r²SCAN on HSE06 geometries gives the C_B–H_i pair in boron nitride (BN) (F-43m, No. 216) (q = +1, S = 1/2, approximately C_3v symmetry) a sum of B atomic spin populations of 0.11 electrons, a sum of C atomic spin populations of 0.46 electrons, a sum of H atomic spin populations of 0.11 electrons and a sum of N atomic spin populations of 0.32 electrons.